First-principles data

Within r2SCAN molecular dynamics, the recoil ejection of HfF from the surface of amorphous HfO$_2$ bearing F, in a rearranged configuration (single-trajectory MD, 17.19 eV recoil of the whole HfF group along the outward surface normal, 2 Hf-O and 3 Hf-F bonds to the surface, Hf 1.90 Å below the highest atom, 1.19 nm² cell, 0 K, departing fragment including ligands taken along by the kicked atoms and excluding any that broke off) (remark: a learned potential made the glass) is found to have a magnetic moment within the departing fragment's atomic spheres at 14.19 fs of 0.00 μB, a magnetic moment within the departing fragment's atomic spheres at 26.34 fs of 0.00 μB, a magnetic moment within the departing fragment's atomic spheres at 42.59 fs of 0.00 μB, a magnetic moment within the departing fragment's atomic spheres at 65.9 fs of 0.00 μB, a magnetic moment within the departing fragment's atomic spheres at 94.03 fs of 0.00 μB and a magnetic moment within the departing fragment's atomic spheres at 129.9 fs of 0.00 μB.